First-principles data

Compound & Space group & Case & Theory & Result \\
\hline
Mg$_8$YAg$_4$ & C2/m & Mg-site Zn (12-fold site), 1/16 substitution & r2SCAN meta-GGA & substitution energy -0.07 eV \\
ordered Cd$_{0.6}$Zn$_{0.4}$S & Imm2 & - & r2SCAN+D3(BJ) & calculated band gap 1.87 eV \\
Sr$_2$Au$_3$Al$_6$ & P$\bar{6}$2m & - & DFT (PBEsol) & lowest optical phonon at the zone centre (negative if imaginary) 65.44 cm⁻¹ \\
TaNbW$_2$Co$_8$ & P3m1 & - & r2SCAN meta-GGA & lattice constant a 4.673 Å; lattice constant c 7.633 Å \\